Computed values

BEEF-vdW on rescaled rev-vdW-DF2 geometries gives one Zr dopant at a first-layer Rh lattice site of the Rh(110) slab (remark: the same calculation in rev-vdW-DF2 missed its lab check on pure metals) a substitutional energy of Zr at the Rh site (μ_Zr and μ_Rh from the pure solids) of -2.57 eV and a segregation energy ΔE_seg referenced to a like site 5.2 Å beneath the surface (negative values favour this site) of -0.28 eV.
r2SCAN predicts that an O atom (bonded to 3 In and 1 Zn; 3.52 Å from the defect) at interstitial H (charge -1; as a hydroxyl; nearest metals In at 2.4 Å, In at 2.7 Å, In at 2.8 Å, In at 2.8 Å and Zn at 3.2 Å) in a-In-Zn-O (cation ratio In:Zn = 5:1) (remark: such values missed their lab check; a learned potential made the glass; it may ionize in a larger cell; metals trap two of the electrons, and in HSE06 such forms are almost never as stable as charge +1; includes a lasting rearrangement of the glass) has a ¹⁷O C_Q of 2.62 MHz and an asymmetry parameter of the nuclear quadrupole interaction of 0.59.
HSE06 gives a V_N–H complex near the Al2O3/GaN(0001) interface (4.1 Å into the GaN from its (0001) gallium-face interface with Al2O3 (interface 1)) (remark: one site in one model; the passivant doesn't stay bonded at the defect; not checked against measurements) a defect passivation energy with a reservoir of H2 molecules and a mid-gap Fermi level in GaN (negative for an exothermic reaction) of 0.11 eV.
HSE06 gives Si_{Al}-V_{O} in theta-Al2O3 in C2/m (charge 0, spin 1/2, on the Al site with 4 O at a mean 1.77 Å and the O site with 3 Al at a mean 1.79 Å, about C1 symmetry, nucleus: Al with 5 O at 1.87 to 2.04 Å, with the most spin) (remark: the isotropic part lacks core polarization) a smallest-magnitude principal value of the ²⁷Al hyperfine tensor of 517 MHz, a principal ²⁷Al hyperfine coupling of second-largest magnitude of 517 MHz and a largest-magnitude principal value of the ²⁷Al hyperfine tensor of 585 MHz.
r2SCAN gives Sb diffusion by exchange with a vacancy in Ti2CN in I41/amd (ordered alloy, substitutional on the Ti site, paired with a Ti vacancy) a QB(Sb, TS) from Bader charge analysis of 2.10 e, a m_Sb at the TS of 0 Bohr magnetons, a defect relaxation volume in the saddle-point configuration of 10.8 Å3, a shortest Sb-N interatomic distance at the saddle point of 2.09 angstrom and a shortest Sb-C interatomic distance at the saddle point of 2.14 angstrom.
DD-PBE0 on HSE06 geometries predicts that Be_{Si}-Ti_{Si} in 4H-SiC (4H polytype, charge -1, spin 1/2, on the hexagonal site of Si and the quasi-cubic site of Si, about C1 symmetry, nucleus: C with 4 Si at 1.88 to 1.90 Å, 2.96 Å from the atom with the most spin) has an A_iso(¹³C) of 11.3 MHz, an axial component b of the carbon-13 hyperfine tensor (A∥ = a + 2b) of 4.65 MHz and a Voronoi atomic spin population ρ of 0.042 electrons.
B3LYP-D4/C-PCM predicts that aqueous SiF3-PH2 (before any attack on the bond shown by the dash) has a Si-P bond distance (bond to the leaving group) of 2.216 angstrom.
optB88-vdW//rev-vdW-DF2 predicts that the reaction Cu(P(CH3)3)(Cp)* → Cu(P(CH3)3)* + (Cp)* on Al-terminated θ-CuAl2(001) precovered with 21.9 Cu per nm² (A = 1.83 nm²) (remark: the same calculation in rev-vdW-DF2 missed its lab check on clean surfaces' barriers; the layer has a lower arrangement that the search missed; the saddle has no imaginary mode on a rigid slab; the layer is metastable) has an energy of the activated complex relative to the reactant in the gas phase of -2.74 eV and a difference in gas-referenced transition-state energy between the covered and clean surfaces (covered − clean) of -0.83 eV.
PBE0-D3(BJ)/SMD//B3LYP-D4 predicts that the H2PO4⁻-induced splitting of the Si–N bond of the water-solvated silicon nitride cluster SiH(OH)2-NHSiH3 (associative alternative to the lowest reaction path identified, at 1 M etchant with 3 more explicit waters) (remark: this method missed its lab check; rough, as a constrained structure stands in for a saddle; ωB97M-V's Si-N barriers are far below those from measured etch rates) has a Gibbs energy of activation at 25 °C taken as the largest increase from the reactants or any preceding minimum of 63.1 kJ mol⁻¹.
r2SCAN+rVV10 gives cluster of 6 Fe atoms on freestanding single-layer MoS2 with one S vacancy per 16 top-layer S sites (lowest-energy structure found, unreacted with the surface) (remark: this method missed its lab check) a formation energy per metal atom (reference: bulk metal) of 1.49 eV and a cluster binding energy per atom with respect to atoms in vacuum (> 0 if bound) of 3.39 eV.
PBEsol gives Ho-doped, O-deficient tetragonal HfO2 (P42/nmc) with Ho on 12.5% of cation sites and compensating vacancies on 3.12% of O sites (stress-free, Hf28Ho4O62 SQS supercell, one configuration) (remark: not checked against measurements; the tetragonal cell is distorted, and is tetragonal only on average; the cell is held, and may deform if free) a mean optical dielectric constant of 5.04.
rev-vdW-DF2 predicts that SiH2Cl2* on Co/Si-terminated CoSi(100) precovered with 4.3 PF3/nm² (A = 1.17 nm²) (remark: this method missed its lab check on clean surfaces) has an adsorption energy, with more negative values meaning stronger binding of -0.89 eV.
rev-vdW-DF2 on r2SCAN+rVV10 geometries predicts that the reaction Ga-O + H2 → Ga-H + H-O of one molecule with one Ga-O bond in amorphous Ga2O3 (at one 1.87 Å bond picked as typical, with the attacked Ga bonded to 4 O, and the leaving O to 3 Ga at angles of 111° and 121° to the bond) (remark: not checked against measurements; a learned potential made the glass; other bonds change too; the search is unsure in glasses with a metal) has a reactant complex energy with respect to the isolated molecule and the empty glass of 1.02 eV.
r2SCAN predicts that osmium impurity atoms dissolved in RuSi in Pm-3m (chemical potentials bounded by the elemental phases or spontaneous vacancy formation, competing compounds not considered) (remark: this method missed its lab check; this route is in doubt) has an activation energy for Ru-vacancy-mediated diffusion at equilibrium under Ru-rich conditions, referenced to the most stable site of 5.69 eV and an activation energy for Ru-vacancy-mediated diffusion at equilibrium under Si-rich conditions, referenced to the most stable site of 5.42 eV.
TASK gives near-interface H interstitial in the o-Hf0.5Zr0.5O2(100)/a-Al2O3 stack (6.4 Å into orthorhombic Hf0.5Zr0.5O2 from interface 1, bonded to 1 O in charge state +1 and to 1 Hf + 2 Zr in charge state -1) (remark: one site in one model; shallow levels aren't counted) a lowest-energy charge state with the Fermi level at the valence-band maximum of orthorhombic Hf0.5Zr0.5O2 of 1 e and a favoured charge state with the Fermi level at the conduction band edge of orthorhombic Hf0.5Zr0.5O2 of -1 e.
r2SCAN+rVV10 predicts that Mo self-diffusion in bulk Mo (remark: the same calculation in r2SCAN missed its lab check) has a migration barrier of the Mo self-interstitial of 0.07 eV.
ωB97M-V/SMD//B3LYP-D4 gives the aqueous cleavage of the Hf-O bond of Hf(OH)3-OSi(OH)3 (a cluster model of a silicate of Hf) by HF (3 further explicit waters, etchant at 1 mol/L, a path on which the metal first binds the new group) (remark: this method missed its lab check; the metal has fewer neighbors than in many solids, so may react far more easily than its film; the metal may hold too few waters; ωB97M-V's barriers on metals are below measured ones; forms with a further bridge, which can be much lower, were left out) a Gibbs energy of activation at 25 °C taken as the largest increase from the reactants or any preceding minimum of 57.6 kJ mol⁻¹ and a log10(k_Eyring/s⁻¹) per bond at 25 °C with 1 mol/L etchant of 2.7.
HSE06 gives C replacing O, plus added H, near the interface of an amorphous Al2O3 layer on amorphous InGa3Zn2O8 (d_int = 5.9 Å (in a-InGa3Zn2O8, from interface #1)) (remark: one site in one model; includes a wider rearrangement of the stack; an unsure charge correction; the passivant doesn't stay bonded at the defect; not checked against measurements) a binding energy Eb referenced to an isolated H atom, positive for a bound state, with the defect charge unchanged at +4 of 0.93 eV.
harmonic transition-state theory on r2SCAN+rVV10//rev-vdW-DF2 predicts that the elementary step MoF5* → MoF4* + F* on tetragonal MoSi2(112) (Si termination) with N(CH3)2 pre-adsorbed at 3.2 per nm² (A = 1.24 nm²) (remark: the same calculation in rev-vdW-DF2 missed its lab check on clean surfaces' barriers; an adsorbed state may be short-lived; it may split as it lands; no saddle, as the path falls straight to the products; may be too fast, as any rise to the separated fragments isn't counted; further bonds break past the saddle) has a log10 k_fwd (s⁻¹) at 200 °C of 6.5, a log10 k_fwd (s⁻¹) at 300 °C of 7.5 and a log10 k_fwd (s⁻¹) at 400 °C of 8.3.
r2SCAN on HSE06 geometries gives Nb on Zr's site next to a vacancy of O in monoclinic ZrO2 in P21/c (charge +2, spin 1/2, on the O site with 3 Zr at a mean 2.09 Å, about C1 symmetry, nucleus: Zr with 6 O at 2.04 to 2.24 Å, 3.57 Å from the atom with the most spin) (remark: not checked against measurements) a CQ(⁹¹Zr) of -47.8 MHz.
B3LYP-D4/C-PCM predicts that the aqueous cleavage of the Si-N bond of SiF3-N(SiH3)2 (a cluster model of silicon nitride) by acid hydrolysis with H3O⁺ (no further explicit waters, etchant at 1 mol/L, associative path) (remark: this method missed its lab check; with so few waters the barrier may be far off; ωB97M-V's Si-N barriers are far below those from measured etch rates) has a ΔG at 25 °C from the lower to the upper of the two points defining the ωB97M-V barrier of 110.2 kJ mol⁻¹.
ωB97X-D3(BJ) predicts that gaseous Ir(N(CH3)2)(CO)3 has a net dipole moment of 1.33 D.
r2SCAN with a full core hole gives an O atom (neighbours Ga at 1.85 Å (which has 5 O), Ga at 1.93 Å (5 O), In at 2.11 Å (5 O)) in amorphous In-Ga-Zn oxide (In:Ga:Zn = 1:4:1) (defect-free, quenched sample 7, 1 eV broadening, energy scale calibrated to ZnO's measured peak) (remark: such values missed their lab check; a learned potential made the glass) a photon energy at which the O K-edge absorption cross section first reaches 0.25 Mb of 532.06 eV, a centre of gravity of the oxygen K-edge X-ray absorption spectrum over 528–548 eV of 538.61 eV, an oxygen K-edge absorption peak energy (1st of 3 peaks) of 534.9 eV, an absorption peak position E_peak at the O K edge (peak 2 of 3) of 536.8 eV and an O K-edge XAS peak energy E_peak (3rd of 3) of 543.8 eV.
HSE06 predicts that P_{Si}-Ti_{Si} in β-Si3N4 (charge 0, spin 1/2, about C1 symmetry, nucleus: Si with 4 N at 1.68 to 1.76 Å, 2.99 Å from the atom with the most spin) has a Voronoi atomic spin population ρ of 0.013 electrons, a local s-channel spin population (PAW-sphere projection) of 0.001 electrons, a p-projected spin magnetization within the atom's PAW sphere of 0.001 electrons and a d-orbital spin population in the atom's PAW sphere of 0.003 electrons.